r2SCAN meta-GGA gives Al2 Ba1 Pt2 (space group No. 139) (at the lattice parameters of BaPt2Zn2) a density of electronic states g(E) within roughly 0.2 eV on either side of the Fermi level of 0.509 states/eV per atom, a polarization-averaged intraband plasma energy of 5.276 eV, an unscreened plasma energy in the basal plane of 5.842 eV, a ħω_p,c of 3.904 eV, an orientation-averaged ρλ product of 12.47 10⁻¹⁶ Ω m² and a basal-plane ρλ of 10.15 10⁻¹⁶ Ω m².
HSE06 hybrid DFT predicts that Ge2 H3 Na1 O5 (space group No. 1) has a volume per atom of 13.9 Å^3/atom.
DFT (PBEsol) gives Al1 B6 N4 P3 (space group No. 160) (+3% (0001) biaxial strain) a volume per atom of 9.5 Å^3/atom.
HSE06 hybrid DFT predicts that Ca1 Mg3 (space group No. 194) (at the lattice parameters of Mg3Y) has a calculated Eg of 0.00 eV.
DFT (PBEsol) predicts that Zr6N (space group P-31m) has a lowest optical phonon frequency at Γ (imaginary shown as negative) of 96.35 cm^-1, a basal-plane ρe-ph at 300 K of 101.3 μΩ·cm, a 300 K lattice-scattering resistivity along c of 85.84 μΩ·cm, a dimensionless electron–phonon coupling λel-ph of 0.881 and an electronic MFP λe (T = 300 K) of 2.758 nm.
DFT (PBEsol) gives As3 In4 N1 (space group No. 25) a calculated Eg of 0.00 eV.
r2SCAN meta-GGA predicts that MgLu2GeO6 (space group R3) (on the lattice of MgIn2GeO6) has a calculated Eg of 4.94 eV.
MACE-MPA-0 (machine-learned potential) predicts that Al2 Si1 Ti1 (space group No. 119) has a heat of formation of -0.40 eV per atom.
r2SCAN+rVV10 predicts that Hf3ZrN4 (space group Pmmm) has a heat of formation of -1.99 eV per atom.
r2SCAN0 gives Au2SnSSe2 (space group Cmc21) a calculated direct band gap of 2.845 eV.
r2SCAN meta-GGA predicts that Cu1 Sc1 Se3 Zn1 (space group No. 8) (at the lattice parameters of CuZnGaSe3) has a ⟨dNN⟩ of 2.390 Å and an average distance from the Sc site to its 4 nearest neighbors of 2.531 Å.
rVV10 gives S1 Se1 Zr1 (space group No. 10) (remark: without LO-TO splitting) a highest optical phonon frequency at Γ of 300 cm^-1.
HSE06 hybrid DFT predicts that Cd8 Se3 Te5 (space group No. 156) has a calculated direct band gap of 1.096 eV.
r2SCAN meta-GGA gives C1 Nb1 Sn1 Ti1 (space group No. 186) a ρ_calc of 7.384 g/cc, a ⟨dNN⟩ of 2.357 Å, a unit-cell parameter a of 3.179 Å, a cell parameter along the c axis of 13.95 Å and an average distance from the Sn site to its 12 nearest neighbors of 3.070 Å.
DFT (PBEsol) gives Pt2AgAu (space group P2/m) (+2% biaxial strain in the (001) plane) a volume per atom of 16.1 Å^3/atom.
r2SCAN+D3(BJ) gives Hf1 Se6 Sn2 (space group No. 148) (+3.6% strain applied along the [11-20] axis) an average Poisson strain of -0.978 %.